Calculated properties

At the r²SCAN level, Cu on Ga's site with added H near the interface of amorphous Al2O3 on amorphous InGaZnO4 (1.9 Å into the amorphous InGaZnO4 from interface 1) (remark: one site in one model; a metastable level in HSE06; the glass itself may hold the carrier; the same calculation in HSE06 missed its lab check) shows a transition level above valence band of amorphous InGaZnO4 (+1/0) of 0.40 eV.
According to HSE, an O vacancy with added NH near the interface of amorphous SiO2 on amorphous InGaZnO4 (1.2 Å into the amorphous InGaZnO4 from interface 2) (remark: one site in one model; a metastable level; the glass itself may hold the carrier; the passivant doesn't stay bonded at the defect; this method missed its lab check) has a transition level above valence band of amorphous InGaZnO4 (+2/+1) of 1.82 eV.